Simulation summary

We ran r2SCAN on ScTi3Ni8 (R3m) and found that its E_form is -0.38 eV atom⁻¹.